First-principles data

Q: What does rev-vdW-DF2 give for CH₃CH(CH₃)NCCH₂ adsorbed on Al/Cu-terminated η2-CuAl(001) (axes b < c < a) (remark: this method missed its lab check on binding energies)?
A: The harmonic Gibbs free energy of adsorption at 10 Pa and 200 °C is -1.19 eV, the harmonic Gibbs free energy of adsorption at 10 Pa and 300 °C is -0.88 eV and the harmonic Gibbs free energy of adsorption at 10 Pa and 400 °C is -0.58 eV.

Task: estimate the r²SCAN+rVV10//rev-vdW-DF2 result for adsorbed C₂H₄ on Al-terminated Ni₂Al₃(101̄1) (remark: the same calculation in rev-vdW-DF2 missed its lab check on binding energies).
Answer: harmonic Gibbs free energy of adsorption at 10 Pa and 200 °C -0.56 eV, harmonic Gibbs free energy of adsorption at 10 Pa and 300 °C -0.31 eV and harmonic Gibbs free energy of adsorption at 10 Pa and 400 °C -0.07 eV

Q: What does rev-vdW-DF2 give for CH3CHCHN(CH3)CH3 adsorbed on Al/Cu-terminated θ-CuAl2(101) (remark: this method missed its lab check on binding energies)?
A: The harmonic Gibbs free energy of adsorption at 10 Pa and 200 °C is 0.42 eV, the harmonic Gibbs free energy of adsorption at 10 Pa and 300 °C is 0.69 eV and the harmonic Gibbs free energy of adsorption at 10 Pa and 400 °C is 0.95 eV.